corundum-type V2O3 [R-3c], Cd incorporated on the vanadium sublattice, sublattice concentration 1/16 / PBEsol (remark: doubtful) / electronic density of states near the Fermi level (within about 0.4 eV): 0.662 states/eV per atom / spin polarisation near the Fermi level: 27.38 % / total spin moment m_s of the cell: 9.765 μB / maximum spin magnetic moment on a single atom: 1.224 μB
tetragonal Sr2CaAg2 [P4/mbm], neutral Ag interstitial, 30-atom supercell / r2SCAN+D4 / electronic density of states near the Fermi level (within about 0.4 eV): 0.631 states/eV per atom
tetragonal Ti4Ru5Si (110) surface [P4/mmm], 8.6 Å thick / PET-OMAD-S (machine-learned potential) / γ_surf: 2.46 J/m^2
tetragonal La2Ir4AlSn3 [P-4m2] / PBEsol / electronic density of states near the Fermi level (within about 0.4 eV): 0.619 states/eV per atom
trigonal TiSn3S2Se6 [P3m1] / GAM / calculated occupied-unoccupied gap: 0.073 eV
MnSn [P6/mmm] / PBEsol / electronic density of states near the Fermi level (within about 0.2 eV): 0.532 states/eV per atom / spin polarisation near the Fermi level: -41.09 % / maximum spin magnetic moment on a single atom: 2.278 μB
Zr3NbC4 [Cmmm], neutral Zr vacancy (site 1 of 2), 32-atom cell / PBEsol / electronic density of states near the Fermi level (within about 0.4 eV): 0.260 states/eV per atom
Hf2Sn2PtSe10, As incorporated on the Se sublattice (site 3 of 10) in a sheet, with 5% arsenic / r²SCAN / maximum spin magnetic moment on a single atom: 0.214 μB
B1 HfC, Br incorporated on the C sublattice, sublattice concentration 1/16 / r2SCAN+SOC / substitution energy E_sub: 2.81 eV
ZrMnIrGe [F-43m] / PBEsol (remark: doubtful) / average electron effective mass: 1.48 mₑ
monoclinic SrMg3C8 [Cm] / PET-OMat-S (machine-learned potential) (remark: doubtful: the cell and its end members may not have kept one structure) / E_mix (ref. MgC2 and SrC2, both C2/m): 58.03 meV per atom
BaIrSnGe [P4/nmm] / PBEsol / electronic density of states near the Fermi level (within about 0.2 eV): 0.419 states/eV per atom